Simulation summary

* GeSi5 (Pm), sheared by +3.6% between the [010] and [001] axes: HSE06@PBE computed VBM–CBM gap 0.80 eV
* Rb2SrSnIBr5 (Pmmm), at 0.5 GPa: SCAN computed VBM–CBM gap 1.28 eV
* InGa2AlSb4 (R3m), +3% strain applied along the [0001] axis: HSE06 hybrid DFT computed VBM–CBM gap 0.38 eV
* YScAlN3 (P3m1): PBE0 computed VBM–CBM gap 2.08 eV